Computed values

We ran LDA on a 2D sheet of CdI2 and found that its VBM depth below vacuum is 6.41 eV.

When a 2D sheet of MgHgCl4 is calculated with GGA-PBEsol, the VBM depth below vacuum is 7.52 eV.

We ran LAK on a 2D sheet of TiSnF8 (-2% in-plane biaxial strain) and found that its VBM depth below vacuum is 11.27 eV.

We ran HSE06 on a 2D sheet of PbSnO2 and found that its VBM depth below vacuum is 5.17 eV.

When a 2D sheet of Sb4Se5S (+0.8% in-plane uniaxial strain perpendicular to the shortest lattice vector) is calculated with GGA-PBEsol, the VBM depth below vacuum is 5.69 eV.

We ran GGA-PBEsol on a sheet of GeSb2Se2Te2 (remark: doubtful) and found that its VBM depth below vacuum is 5.68 eV.

We ran LDA on a 2D sheet of ZrS2 (uniaxial strain of +4.8% in the sheet plane, transverse to the shortest primitive vector, no Poisson relaxation) and found that its VBM depth below vacuum is 6.41 eV.

We ran HSE06 on a 2D sheet of HfSe2 and found that its VBM depth below vacuum is 5.96 eV.

When a 2D sheet of GaAsP2 is calculated with HSE06@PBE (remark: doubtful), the VBM depth below vacuum is 6.00 eV.

When a 2D sheet of GeSe (uniaxial strain of +0.75% parallel to the shortest primitive vector) is calculated with LDA, the VBM depth below vacuum is 4.44 eV.

When a sheet of MoS2 (-1.6% biaxial strain in its plane) is calculated with HSE06@PBE, the VBM depth below vacuum is 5.98 eV.

We ran HSE06@PBE on a 2D sheet of ZrSn2S6 (+0.5% in-plane biaxial strain) and found that its VBM depth below vacuum is 7.28 eV.

When a 2D sheet of HfS3 (+1.6% in-plane biaxial strain) is calculated with r²SCAN, the VBM depth below vacuum is 6.27 eV.

When a 2D sheet of WMoS4 is calculated with r²SCAN, the VBM depth below vacuum is 6.05 eV.

When a 2D sheet of V2O5 is calculated with HSEsol, the VBM depth below vacuum is 9.92 eV.

When a 2D sheet of TiSeTe is calculated with GGA-PBE (remark: doubtful), the VBM depth below vacuum is 5.28 eV.